Compound	Space group	Case	Method	Remark	Result
amorphous InGaZnO4 (cooled at 270 K/ps)	-	O atom (bonded to 2 In and 1 Zn at 1.93 to 2.11 Å), defect-free, quenched sample 2	r2SCAN meta-GGA	such values missed their lab check; a learned potential made the glass	¹⁷O quadrupolar coupling constant C_Q 5.47 MHz; asymmetry ηQ of the quadrupole coupling tensor 0.31
Al interstitial in a-Zr61Ni39	-	geometry-optimized from the largest cavities, site average	RPBE on r2SCAN geometries	not checked against measurements; a learned potential made the glass; other atoms move most in some hops	saddle-point energy of the lowest-barrier hop relative to bulk Al 0.30 eV
H-terminated Si(111) with one H per top-layer Si atom	-	reaction Si-H* + HfCl4 → Si-HfCl3* + HCl (ligand exchange on a hydrogen-ended surface), 1.15 nm² supercell	transition-state theory on rev-vdW-DF2//r2SCAN+rVV10	not checked against measurements	base-10 logarithm of the per-site rate (s⁻¹, per free site) of barrier crossing from the gas at 1 Torr and 100 °C -21.2; base-10 logarithm of the per-site rate (s⁻¹, per free site) of barrier crossing from the gas at 1 Torr and 200 °C -16.4; base-10 logarithm of the per-site rate (s⁻¹, per free site) of barrier crossing from the gas at 1 Torr and 300 °C -13.3; base-10 logarithm of the per-site rate (s⁻¹, per free site) of barrier crossing from the gas at 1 Torr and 400 °C -11.0; log10(k/s⁻¹) from the adsorbed state at 100 °C -13.8; log10(k/s⁻¹) from the adsorbed state at 200 °C -8.2
hydrogenated amorphous silicon carbon nitride (SiCN:H) with 39 at.% H (model composition Si36N22C28H54)	-	reaction Si-CH3 + CH3OH → Si-OCH3 + CH4 of one molecule with one Si-CH3 bond, at one 1.86 Å bond picked for a low product, with the attacked Si bonded to 1 H, 2 N and 1 C, and the leaving C to 3 H and 1 Si at angles of 105°, 107° and 120° to the bond, at the transition state	r2SCAN+rVV10	the glass is a bond-switching model	imaginary frequency (rest of the glass fixed) 884 cm^-1; leaving-group distance d(Si–C_lg) at the attacked Si 2.16 Å; distance between the attacked Si and the O of the molecule 1.87 Å; distance between the attacking molecule's oxygen and the transferring hydrogen 1.34 Å; distance of the transferred hydrogen atom from the leaving carbon atom 1.26 Å
cubic diamond (C)	-	K_C center, q = +1, spin state 2S = 2	r2SCAN meta-GGA	-	K off-centering distance d_off 0.39 Å
short-circuited Ir/o-Hf0.5Zr0.5O2/Ir heterostructure (polar Pca2_1 phase, all layers (111)-oriented)	-	6 cation layers, ordered cation arrangement, fcc iridium pseudomorphic to the film, single ferroelectric domain, abrupt junctions, P relative to centrosymmetric cubic fluorite	RPBE on r2SCAN+rVV10 geometries	the same calculation in HSE06 missed its lab check	Schottky barrier for electrons ΦBn (P away from the contact) 1.90 eV; electron SBH at the interface on the head side of the polarization vector 2.04 eV; hole barrier Φh at the interface with negative bound polarization charge 2.21 eV; p-type SBH (polarization into the interface) 2.08 eV
free-standing (101) slab of polar orthorhombic (Pca21) ZrO2 with 8 cation layers	-	polar axis c, in-plane lattice relaxed, with areas as cut, with 1 × (OH⁻ added on the positive face and H⁺ added on the negative face) per 37 Å² cell	r2SCAN+rVV10	not checked against measurements	interlayer spacing between cation layers 1 and 2 (numbered from the positively polarized surface) 1.668 Å; interlayer spacing between cation layers 2 and 3 (numbered from the positively polarized surface) 1.849 Å; interlayer spacing between cation layers 3 and 4 (numbered from the positively polarized surface) 1.835 Å; interlayer spacing between cation layers 4 and 5 (numbered from the positively polarized surface) 1.860 Å; interlayer spacing between cation layers 5 and 6 (numbered from the positively polarized surface) 1.810 Å; interlayer spacing between cation layers 6 and 7 (numbered from the positively polarized surface) 1.946 Å
(111)-cut slab of r-phase (R3) HfO2 with 5 cationic layers and vacuum on both sides	-	indexed on a 5.1 × 5.1 × 5.1 Å cell, at -1.5% biaxial strain, bare, faces named by its polarization as cut	r2SCAN+rVV10	not checked against measurements; the film left that phase as it relaxed, and what it became depends on the search	mean cation–anion bond length in cation layer 1 (numbered from the positively polarized face) 2.158 Å; mean cation–anion bond length in cation layer 2 (numbered from the positively polarized face) 2.149 Å; mean cation–anion bond length in cation layer 3 (numbered from the positively polarized face) 2.148 Å; mean cation–anion bond length in cation layer 4 (numbered from the positively polarized face) 2.149 Å; mean cation–anion bond length in cation layer 5 (numbered from the positively polarized face) 2.158 Å
a-Al2O3 with OH coverage of 7.2 nm⁻²	-	O atom (bonded to C and Si, and to Al of the surface) of intact adsorbed SiMe3(OEt), coverage = 0.90/nm2	r2SCAN+rVV10	one small patch, and a learned potential made the glass; the surface is metastable, as it has a lower form	bonded O–C distance 1.46 Å; bonded O–Si distance 1.74 Å; bond length between adsorbate O and surface Al 1.99 Å; height z (z = 0 at the top heavy atom of the adsorbate-free surface) 0.1 Å
layered hexagonal Al0.83Sc0.17N alloyed with In (4.17% of the cation sublattice), flat layers imposed	-	zero pressure, one Al38Sc8In2N48 SQS	r2SCAN+rVV10	not checked against measurements	energy difference from the wurtzite phase, E − E_wurtzite 175.8 meV per formula unit
gaseous V(OH)4	-	name: tetrahydroxovanadium	ωB97X-D3(BJ)	-	V partial atomic charge (Hirshfeld) 0.60 e; least positive Hirshfeld partial charge on a hydroxide ligand -0.16 e; most positive Hirshfeld fragment charge of a hydroxo (OH) ligand -0.14 e; integrated spin density on the V atom (Hirshfeld partitioning) 0.93; min. Hirshfeld spin pop. per OH ligand 0.01; maximum Hirshfeld spin population (α − β) of one coordinated OH group 0.03
orthorhombic TiSi	Pnma	isolated 0.33 nm thick (100) slab, [010] transport at 300 K, 4 atomic layers, two Ti-terminated surfaces with an as-cut outer Ti–Si interlayer distance of 0.86 Å	r2SCAN meta-GGA	not checked against measurements; very sensitive to the Fermi level	ballistic Landauer conductance per width 0.942 G₀/nm; ballistic conductance per unit cross-sectional area 0.224 ×10¹⁵ S/m²; ratio of ballistic conductance per cross-sectional area to that of the bulk 0.892; conductivity relative to bulk at the same constant relaxation time 0.685
a-Ta2O5 with OH coverage of 4.7 nm⁻²	-	-	r2SCAN ΔSCF on r2SCAN+rVV10 geometries	its lab check passed, but had no case like this; one small patch, and a learned potential made the glass; the surface is metastable, as it has a lower form	interior O 1s BE (depth ≈ 6 Å, vs. E_vac, one-point calibration to experiment) 535.23 eV
gas-phase reaction NbCl → Nb + Cl	-	-	r2SCAN-D4//PBE0-D3(BJ)	not checked against measurements; spin-orbit coupling is treated only roughly	DH_298 (bond dissociation enthalpy) 434.5 kJ/mol
Ge(110) surface with all other sites capped by H	-	band of the rock of GeH3 bonded to Ge (2 modes per cell) at the reacting site before the step GeH3* → GeH* + H2(g) (at two bonded surface atoms (Ge-GeH3 and Ge-H)), 1.4 nm² surface cell	r2SCAN+rVV10	not checked against measurements; this method's intensities are noisy on Si and Ge, and weak ones by twofold or more	infrared band strength per cell for out-of-plane polarisation 1.7 km/mol
amorphous-phase Ga2O3	-	Ga atom (with a share of the trapped electrons; neighbours O at 1.98, 1.99 and 2.20 Å; nearest metal Ga at 2.96 Å; 1.98 Å from the defect) at interstitial H (charge -1; as a hydroxyl; nearest metals Ga at 2.0 Å, Ga at 2.5 Å, Ga at 2.5 Å, Ga at 3.1 Å and Ga at 3.7 Å)	HSE06 ΔSCF on r2SCAN geometries	not checked against measurements; a learned potential made the glass; metals trap two of the electrons, and in HSE06 such forms are almost never as stable as charge +1; without the cell's charged background, about 0.2 eV higher per unit of positive charge	Ga 2p core-level shift (CLS) from the mean Ga binding energy in the pristine film -1.34 eV